DFT results

* cubic La2O3 in Ia-3, interstitial Ti: r²SCAN (remark: may be far off, from a poor partition) Bader charge of the Ti atom in charge state +4 2.13 e, Bader charge of the Ti atom in charge state +3 1.88 e, Bader charge of the Ti atom in charge state +2 1.59 e, Bader charge of the Ti atom in charge state +1 1.17 e, Bader charge of the Ti atom in charge state 0 1.18 e
* HfZrO4 (HZO) in P21, Ti_{Hf} center, chemically ordered alloy: r²SCAN (remark: this charge state isn't settled) Bader charge of the Ti atom in charge state -4 1.39 e